Compound & Symmetry & Theory & Result \\
\hline
Sr2Pd2Pt & Immm & DFT (r2SCAN) & elastic constant C44 20.6 GPa; elastic constant C55 13.2 GPa; elastic constant C66 46.0 GPa \\
Cu1 Ga2 Ge1 O6 & P1 & DFT (r2SCAN) & elastic constant C45 -4.5 GPa; elastic constant C46 0.8 GPa; elastic constant C56 -11.9 GPa \\
Au1 Cr1 Pd4 & C2/m & DFT (r2SCAN) & elastic constant C46 -27.0 GPa \\
VFeCoNi & Pmmm & DFT (r2SCAN) & elastic constant C44 168 GPa; elastic constant C55 167 GPa; elastic constant C66 150 GPa \\